{"formula": "SrPbHf2O6", "sg": "Imm2", "case": "-0.75% biaxial strain in the (100) plane", "xc": "HSE06 hybrid DFT", "longest distance from O to its first shell of neighbours [Å]": 2.081, "strain normal to the (100) plane [%]": 0.513}
{"formula": "Ta2Al", "sg": "I4/mmm", "xc": "OFR2", "formation energy [eV per atom]": -0.1, "measured": "Ta2Al (P42/mnm): formation enthalpy -34.2 kJ/mol (298 K, Knudsen effusion mass spectrometry)"}
{"formula": "Ga4AlBAs6", "sg": "P3m1", "case": "-2% biaxial strain in the (11-20) plane", "xc": "vdW-DF2", "energy relative to the unstrained cell [meV/atom]": 7.395, "mean in-plane stress, positive in tension [GPa]": -2.548}
{"formula": "TaReGe", "sg": "P-62m", "xc": "DFT-LDA", "remark": "doubtful: it includes the strain energy of another functional's geometry", "formation energy [eV per atom]": -0.2}